First-principles data

non-crystalline In-Ga oxide of metal composition In:Ga = 1:2, O atom (neighbours Ga at 1.86 Å (which has 5 O), Ga at 1.89 Å (3 O), Ga at 1.99 Å (5 O); 3.02 Å from the defect) at an O vacancy (charge +1; the missing O was bonded to 3 Ga; nearest metals Ga at 1.9 Å, Ga at 2.0 Å, Ga at 2.5 Å, In at 3.2 Å and Ga at 3.3 Å)
functional: LAK on r²SCAN geometries
remark: a learned potential made the glass; it may ionize in a larger cell; this form is never the stable one in HSE06
integrated s spin density within the atom's PAW sphere: 0.007 electrons
p-projected spin density integrated over the atomic PAW sphere: 0.056 electrons

amorphous Ta2O5 with 4.7 OH per nm², bis(ethylcyclopentadienyl)ruthenium adsorbed on a full inhibitor layer of butanethiol (bound by BuSH + OH* → C4H9S* + H2O; 3.1 per nm²), less one molecule per cell,, 1.27 nm² cell
functional: r²SCAN+rVV10
remark: one patch of a glass that a learned potential made; the slab has a lower form
d(Ru_ads–H_surf), shortest: 2.56 Å
z-position of the precursor Ru relative to the top heavy atom of the undisturbed layer: -2.0 Å
Bader net charge of the adsorbate: 0.05 e

model SiOCH: methylated a-SiO2, 2.8 Si-CH3 nm⁻², 1.4 OH nm⁻², reaction O-H* + TiI4 → O-TiI3* + HI, A = 1.45 nm² per cell
functional: rev-vdW-DF2//r²SCAN+rVV10
remark: not checked against measurements; one patch of a glass that a learned potential made; the slab may have a lower form
E(adsorbed products) − E(separated reactants): -0.62 eV
reaction energy from the separated reactants to the separated products: -0.43 eV
by-product desorption energy: 0.19 eV

gas-phase formation of TaClF4 and BCl2F from TaF5 and BCl3 via ligand exchange
functional: PBE0-D3(BJ)//ωB97X-D3(BJ)
remark: not checked against measurements
enthalpy of the singlet transition state for step 2 of 2 relative to the separated reactants at 298 K: -24.8 kJ/mol

aqueous GeH2(OH)-SnH3 + HF reaction (Ge–Sn cleavage, GeSn cluster model), associative pathway, 3 additional explicit waters, etchant concentration 1 mol/L
functional: PBE0-D3(BJ)/SMD//B3LYP-D4
remark: this method missed its lab check
Gibbs free energy of association of the separated reactants into the reactant complex at 25 °C: 11.2 kJ/mol
Gibbs free energy of the first transition state (Ge-F bond formation and 4 H transfers) relative to the separated reactants at 25 °C: 62.9 kJ/mol
Gibbs free energy of the first intermediate (adduct) relative to the separated reactants at 25 °C: 16.0 kJ/mol
ΔG_TS2 (Ge-Sn breaking + H transfer, T = 25 °C, relative to the free reactants): 102.1 kJ/mol
G_rel of intermediate 2 after bond scission and attachment of a new group to the center (25 °C, reference: separated reactants): 96.9 kJ/mol
ΔG(separated reactants → H-transfer TS3) at 25 °C: 112.3 kJ/mol

β-Si3N4 in P63/m, Ge on Si's site next to a vacancy of N, charge -2, spin 1/2, on the N site with 3 Si at a mean 1.74 Å, about Cs symmetry, nucleus: Si with 4 N at 1.72 to 1.75 Å, 5.16 Å from the atom with the most spin, mean of 2 alike
functional: DFT-HSE06
remark: the isotropic part lacks core polarization
smallest-magnitude principal value of the ²⁹Si hyperfine tensor: -3.92 MHz
²⁹Si A-tensor principal component of second-largest magnitude: -4.23 MHz
largest-magnitude principal component of A(²⁹Si): -6.71 MHz

bare W(110), reaction Ta(NMe2)5 → Ta(NMe2)4* + NMe2* (Ta(NMe2)5 = pentakis(dimethylamido)tantalum) at a full inhibitor layer of aniline (bound by aniline → C6H6N* + ½ H2; 2.0 per nm²), less one molecule per cell,, 1.48 nm² cell, gas at 10 Pa
functional: transition-state theory on r²SCAN+rVV10
remark: not checked against measurements; a lower path may exist; with estimated vibrations
Arrhenius activation energy of the reaction from the adsorbed state at 250 °C: 0.78 eV
log10 of the first-order pre-exponential factor for reaction of the adsorbed species in s⁻¹ at 250 °C: 9.6
base-10 logarithm of the unimolecular rate constant from the adsorbed state in s⁻¹ at 250 °C: 2.1
log10 of the forward turnover frequency in s⁻¹ at 250 °C, neglecting the reverse reaction: -2.4

amorphous InGaZnO4 of low density (5.53 g/cm³), O atom (bonded to 1 In, 1 Ga and 2 Zn; 3.77 Å from the defect) at an O vacancy (charge 0; the missing O was bonded to 3 In and 1 Zn; nearest metals In at 1.7 Å, Zn at 2.0 Å, In at 2.5 Å, In at 2.9 Å and In at 2.9 Å)
functional: DFT-r2SCAN
remark: not checked against measurements; a learned potential made the glass; with the core hole its sign may differ
initial-state O 1s core-level binding energy shift relative to the O average in the defect-free film: 0.29 eV
initial-state chemical shift of the O 1s XPS binding energy from the same atom's defect-free value: -0.28 eV

Ga-doped wurtzite Al0.67Sc0.33N with Ga on 8.33% of cation sites, (0001)-oriented film at +3% biaxial strain, single Al28Sc16Ga4N48 special quasirandom structure
functional: DFT-r2SCAN
remark: not checked against measurements
low-frequency dielectric constant for E ⊥ c, clamped cell: 10.17
ε_∥(0) for E ∥ c at fixed strain: 16.32

V_O+H complex in a-InGaO with In:Ga = 3:1, mean value over the sites
functional: DD-PBE0
remark: a learned potential made the glass; not checked against measurements
H incorporation energy per atom in the vacancy, referenced to H2 gas, charge 0 when empty and +1 when filled, Fermi level at the CBM (negative is favorable): -0.24 eV
H incorporation energy per atom in the vacancy, referenced to H2 gas, charge +2 when empty and +1 when filled, Fermi level at the CBM (negative is favorable): -0.31 eV

polar orthorhombic (Pca21) Hf0.5Zr0.5O2, (011) film at -2% biaxial strain, one quasi-random Hf16Zr16O64 cell
functional: DFT-PBEsol
remark: not checked against measurements
unit-cell edge length a: 5.137 Å
lattice parameter b: 5.042 Å
c lattice parameter: 5.049 Å

AlRh in Pm-3m, under (112)[-1-11] shear, all other stress components relaxed
functional: DFT-r2SCAN
remark: not checked against measurements
engineering shear strain γ at the ideal shear strength: 31.5 %